DFT results

crystal	space group	case	functional	remark	result
Mg6Pt5Ag	P2/m	(001) surface, 13.7 Å film	hybrid DFT (HSE06)	-	density of states within about 0.2 eV of the Fermi energy 0.236 states/eV per atom
monoclinic Cr-Pt-Ni compound CrPtNi₃(100)	C2/m, no. 12	6.3-Å-thick slab	WC	doubtful	density of states within about 0.2 eV of the Fermi energy 1.561 states/eV per atom
tetragonal Pt-Ni-Ga compound Pt₄Ni₃Ga(100)	I4/mmm, no. 139	3.8-Å-thick slab	DFT (r2SCAN)	-	density of states within about 0.2 eV of the Fermi energy 0.908 states/eV per atom; spin polarisation of the electronic states near the Fermi level -66.54 %; largest local magnetic moment (spin contribution) 1.239 μB
hexagonal NbS₂ (niobium disulphide)	P-6m2, no. 187	atomically thin sheet, 1 layer thick	rVV10	-	density of states within about 0.2 eV of the Fermi energy 0.983 states/eV per atom
orthorhombic hafnium molybdenum platinum silicide Hf₂MoPtSi₂(100)	Pmn2₁, no. 31	11.1-Å-thick slab	DFT (r2SCAN)	-	density of states within about 0.2 eV of the Fermi energy 0.542 states/eV per atom
RuIr3	R-3m	(11-20) surface, 6.7 Å film	DFT-PBEsol	-	density of states within about 0.2 eV of the Fermi energy 1.418 states/eV per atom
Sr-Co-Ga compound SrCo₂Ga₂	-	slab model of the (100) surface, thickness ≈ 10 Å, Cd substituted for the outermost Ga	DFT-PBEsol	-	density of states within about 0.2 eV of the Fermi energy 0.861 states/eV per atom; spin polarisation of the electronic states near the Fermi level -38.46 %; largest local magnetic moment (spin contribution) 0.972 μB
Zr2PdH2	I4/mmm	-	r2SCAN+D3(BJ)-ATM	-	density of states within about 0.2 eV of the Fermi energy 0.639 states/eV per atom
orthorhombic Ir-In compound IrIn₃(001)	Cmcm, no. 63	8.7-Å-thick slab	optPBE-vdW	-	density of states within about 0.2 eV of the Fermi energy 0.490 states/eV per atom
monoclinic Ta₂ReS₅Se	Cm, no. 8	-	HSE06+D3(BJ)	-	density of states within about 0.2 eV of the Fermi energy 0.301 states/eV per atom
Ti2W2C3	C2/m	(010) surface, 7.6 Å film	DFT (r2SCAN)	-	density of states within about 0.2 eV of the Fermi energy 0.565 states/eV per atom
CoCrP2	P21/m	(001) surface, 17.3 Å film	HSE03	-	density of states within about 0.2 eV of the Fermi energy 0.518 states/eV per atom
tetragonal Rh-Pt compound Rh₅Pt₄(001)	I4/mmm, no. 139	3.8-Å-thick slab	DFT-PBEsol	-	density of states within about 0.2 eV of the Fermi energy 1.850 states/eV per atom
Hf3Se2	I4/mmm	sheet, 1 layer	rVV10	doubtful: the average over energy may be far from the value at the Fermi level itself, and can even change the other way	density of states within about 0.2 eV of the Fermi energy 0.297 states/eV per atom
tetragonal iron copper oxide FeCuO(110)	P4/nmm, no. 129	8.0-Å-thick slab	hybrid DFT (HSE06)	not the ground state	density of states within about 0.2 eV of the Fermi energy 0.098 states/eV per atom; spin polarisation of the electronic states near the Fermi level 33.92 %; largest local magnetic moment (spin contribution) 3.723 μB
tetragonal Sc-Ru-Au compound Sc₅RuAu₄(101)	P4/mmm, no. 123	12.9-Å-thick slab	r2SCAN+SOC	doubtful	density of states within about 0.2 eV of the Fermi energy 0.703 states/eV per atom
tetragonal Y-Zn-Al compound Y₄ZnAl₃(110)	P4/mmm, no. 123	10.0-Å-thick slab	hybrid DFT (HSE06)	-	density of states within about 0.2 eV of the Fermi energy 0.401 states/eV per atom
Ir2CuAl4	R-3m	(0001) surface, 13.3 Å film	HLE17	doubtful: the k-mesh, or the interpolation on it, may be too coarse	density of states within about 0.2 eV of the Fermi energy 0.338 states/eV per atom
Fe2AgAl3	P4/mmm	(101) surface, 10.9 Å film	DFT-PBEsol	-	density of states within about 0.2 eV of the Fermi energy 0.613 states/eV per atom; spin polarisation of the electronic states near the Fermi level -2.91 %; largest local magnetic moment (spin contribution) 2.271 μB
hexagonal Sr-Pt-Zn compound SrPtZn(11-20)	P6₃/mmc, no. 194	8.7-Å-thick slab	AM05	doubtful	density of states within about 0.2 eV of the Fermi energy 0.378 states/eV per atom
tetragonal niobium nickel arsenide Nb₄NiAs(101)	P4/mcc, no. 124	3.9-Å-thick slab	hybrid DFT (HSE06)	-	density of states within about 0.2 eV of the Fermi energy 0.607 states/eV per atom
rhombohedral Ta-Mo compound Ta₅Mo₂(0001)	R-3m, no. 166	6.5-Å-thick slab	DFT (r2SCAN)	-	density of states within about 0.2 eV of the Fermi energy 1.484 states/eV per atom
Ti5Zn2Al	I4/mmm	(100) surface, 4.0 Å film	DFT-PBEsol	-	density of states within about 0.2 eV of the Fermi energy 1.278 states/eV per atom
rhombohedral Sc-Pd-Ga-Al compound ScPd₄Ga₂Al	R-3m, no. 166	-	rev-vdW-DF2	-	density of states within about 0.2 eV of the Fermi energy 0.422 states/eV per atom
tetragonal Ca-Zn-In compound Ca₄Zn₃In(100)	I4/mmm, no. 139	10.4-Å-thick slab	r2SCAN+D3(BJ)-ATM	doubtful	density of states within about 0.2 eV of the Fermi energy 0.502 states/eV per atom
trigonal In-Sn-Bi compound InSnBi(11-20)	P3m1, no. 156	3.4-Å-thick slab	TM	doubtful	density of states within about 0.2 eV of the Fermi energy 0.527 states/eV per atom
tetragonal W-Co-Ni compound WCo₂Ni(100)	I-4m2, no. 119	7.1-Å-thick slab	DFT (r2SCAN)	-	density of states within about 0.2 eV of the Fermi energy 0.719 states/eV per atom; spin polarisation of the electronic states near the Fermi level -26.97 %; largest local magnetic moment (spin contribution) 1.897 μB
tetragonal YNiSiN(100)	P4/nmm, no. 129	7.2-Å-thick slab	r2SCAN+rVV10	-	density of states within about 0.2 eV of the Fermi energy 0.549 states/eV per atom
cubic Mg-Zr-Pd-Ag compound MgZrPdAg(110)	F-43m, no. 216	9.3-Å-thick slab	DFT (r2SCAN)	-	density of states within about 0.2 eV of the Fermi energy 0.617 states/eV per atom
V4Ru4Ir5	I4/m	(100) surface, 4.8 Å film	DFT (r2SCAN)	-	density of states within about 0.2 eV of the Fermi energy 0.952 states/eV per atom; spin polarisation of the electronic states near the Fermi level 5.09 %; largest local magnetic moment (spin contribution) 0.935 μB
rhombohedral Mg-Au-Zn compound Mg₄AuZn₃(10-10)	R-3m, no. 166	6.6-Å-thick slab	DFT (r2SCAN)	-	density of states within about 0.2 eV of the Fermi energy 0.386 states/eV per atom
cubic Pu-Rh compound PuRh₃(111)	Pm-3m, no. 221	9.1-Å-thick slab	DFT (r2SCAN)	-	density of states within about 0.2 eV of the Fermi energy 2.462 states/eV per atom